We ran r2SCAN+rVV10 on the reaction Si-O + H2S → Si-SH + H-O of one molecule with one Si-O bond in amorphous phase of Si₂N₂O (at one 1.63 Å bond picked for a low transition state and for a low product, with the attacked Si bonded to 3 O and 1 N, and the leaving O to 2 Si at an angle of 120° to the bond) (remark: barely checked against measurements; a learned potential made the glass; probably about 0.2 eV too low, to judge by coupled cluster on molecules; the attacked bond doesn't fully break) and found that its transition-state energy relative to the gas-phase molecule and pristine glass is 0.64 eV and its activation energy Ea from the lowest-energy pre-reaction state at the bond is 0.58 eV. When He bound to the Ti vacancy in titanium aluminide in No. 123 (He next to 4 Ti and 8 Al, including the vacancy's formation, He taken from He gas, removed Ti referred to the pure element) is calculated with r2SCAN meta-GGA (remark: not checked against measurements; run without spin, though r2SCAN would give the crystal moments), the dissolution energy neglecting zero-point vibrations is 3.18 eV and the dissolution energy including zero-point vibrational energy is 3.25 eV. When the etch step (*O)2SiF2 + H2O(g) → (*O)SiF2(OH) + *OH (H2O breaking the Si-O back bond; once the site has reacted with 1 HF) on amorphous SiO₂ surface with 4.1 fluorine atoms per square nanometer (at the Si that starts bonded to F at 1.56, F at 1.57, O at 1.60 and O at 1.60 Å, whose 1.60 Å bond breaks, 1.45 nm² cell) is calculated with RPBE//r2SCAN+rVV10 (remark: not checked against measurements; one patch of a glass that a learned potential made; one site of one small amorphous model; the surface is metastable, as it has a lower form), the reactant adsorption energy (negative if bound) is 0.01 eV, the E(product) − E(separated reactants) is -0.07 eV and the reaction energy from separated reactants to product at the most favorable site found is 0.04 eV. When a Gd-on-Al substitution in ordered Ga₀.₅Al₀.₅Sb in No. 115 (an ordered alloy, in the growth that favours it most, with chemical potentials relative to the elements of -2.44 eV for Gd and -0.1 eV for Al) is calculated with r2SCAN+rVV10 with HSE06 band edges (remark: the defect may not keep this charge in a larger cell; the guest's 4f shell is frozen; not checked against measurements), the formation energy (charge -2, Fermi level at VBM) is 5.58 eV. We ran DD-PBE0 on HSE06 geometries on a Tc-on-Si substitution in 4H-silicon carbide in No. 186 (4H polytype, charge +1, spin 1, on the quasi-cubic site of Si, about C3v symmetry, nucleus: Si with 4 C at 1.87 to 1.91 Å, 3.09 Å from the atom with the most spin, mean of 3 alike) (remark: the isotropic part lacks core polarization) and found that its ²⁹Si Fermi contact term is -23.0 MHz and its axial component b of the ²⁹Si hyperfine tensor (A∥ = a + 2b) is -2.21 MHz. We ran DD-PBE0 on HSE06 geometries on the Zr-Li pair (Zr(Ga)–Li(Ga)) in beta-gallium oxide (charge 0, spin 1/2, on the Ga site with 4 O at a mean 1.84 Å and the Ga site with 6 O at a mean 2.00 Å, about C1 symmetry, nucleus: Zr with 6 O at 1.92 to 2.29 Å, part of the defect, 4.48 Å from the atom with the most spin) (remark: the isotropic part is numerically unsure by about 3 MHz; the isotropic part lacks core polarization) and found that its isotropic hyperfine parameter a for zirconium-91 is -0.49 MHz. When the aqueous-phase hydrolysis of the Si-O linkage by water in the Si(OH)₂F-OSiH₃ cluster representing SiO₂ (no further explicit waters, etchant at 1 mol/L, associative path) is calculated with ωB97M-V/SMD//B3LYP-D4 (remark: this method missed its lab check), the Gibbs free energy barrier at 25 °C (largest rise from the reactants or any preceding minimum) is 125.7 kJ mol⁻¹ and the log10 of the pseudo-first-order Eyring rate constant per bond in s⁻¹ at 25 °C in pure water is -9.2. We ran HSE06 hybrid DFT on a Mo-on-Al substitution in aluminum nitride (net spin 1 μB at charge +2 and 2 μB at charge +1) and found that its (+2/+1) thermodynamic transition level above the valence band edge is 1.64 eV and its (+2/+1) thermodynamic transition level below the conduction band edge is 3.96 eV.